First-principles data

Within DFT (r2SCAN), VCrFe (space group P4/nmm) is found to have a net magnetic moment of 0.0 μB per atom.

tetragonal Cu₃CoLa₂Ge₄ (space group P4̄m2) was studied in DFT (r2SCAN), where its net magnetic moment equals 0.0 μB per atom.